DFT results

Calculations on the reaction Al* + 3 F* + 3 CH3OH(g) → Al vacancy + Al(OCH3)3(g) + 3 HF(g) at a top Al atom (originally bonded to 3 O and 3 F) on fluorine-passivated α-Al₂O₃(0001) with 15.3 fluorine atoms per nm² (cell area 1.37 nm²) with RPBE//r²SCAN+rVV10 (remark: r2SCAN+rVV10 missed its lab check on which materials etch) yield a net reaction energy per atom removed of 4.11 eV.
Calculations on the reaction Hf* + 4 F* + pyridine(g) → Hf vacancy + HfF4(py)(g) (py = pyridine) at a top Hf atom (originally bonded to 5 F and 1 O) on amorphous HfO₂ with 6.7 F/nm² (cell area 1.19 nm²) with rev-vdW-DF2//r²SCAN+rVV10 (remark: not checked against measurements; one patch of a glass that a learned potential made; the surface is metastable, as it has a lower form) yield a net reaction energy per atom removed of 2.35 eV.
Calculations on the reaction Hf* + 4 F* + Hacac(g) → Hf vacancy + HfF3(acac)(g) + HF(g) at a top Hf atom (originally bonded to 6 F) on amorphous HfF4 (1.39 nm² cell) with r²SCAN+rVV10 (remark: this method missed its lab check on which materials etch; one site of one small amorphous model) yield a net reaction energy per atom removed of 2.70 eV.
With rev-vdW-DF2//r²SCAN+rVV10, we obtain for the reaction Zr* + 4 F* + Sn(acac)2(g) → ZrF3(acac)(g) + SnF(acac)(g) at the added Zr atom (originally bonded to 6 F) on β-ZrF₄(100) + 1 ZrF₄ unit (cell area 1.54 nm²) (remark: r2SCAN+rVV10 missed its lab check on which materials etch) a net reaction energy per atom removed of 0.96 eV.
Calculations on the reaction Zr* + 4 F* + 3 CF3COOH(g) → Zr vacancy + ZrF(CF3COO)3(g) + 3 HF(g) at a top Zr atom (originally bonded to 6 F) on (100) face of β-ZrF₄ (cell area 1.54 nm²) with rev-vdW-DF2//r²SCAN+rVV10 (remark: r2SCAN+rVV10 missed its lab check on which materials etch) yield a net reaction energy per atom removed of 3.31 eV.
Calculations on the reaction Al* + 3 F* + 3 CH4(g) → Al vacancy + Al(CH3)3(g) + 3 HF(g) at a top Al atom (originally bonded to 5 F) on AlF₃ in the amorphous phase (cell area 1.39 nm²) with rev-vdW-DF2//r²SCAN+rVV10 (remark: r2SCAN+rVV10 missed its lab check on which materials etch; one site of one small amorphous model) yield a net reaction energy per atom removed of 9.42 eV.
With HSE06-D3(BJ)//r²SCAN+rVV10, we obtain for the etch reaction 1/2 Ga2O3(s) + 3 HCl(g) + 2 pyridine(g) → GaCl3(py)2(g) + 1.5 H2O(g) (py = pyridine) of Ga₂O₃(s) (C2/m) (remark: only r2SCAN+rVV10 has a lab check's verdict) a net reaction energy per atom removed of -2.17 eV.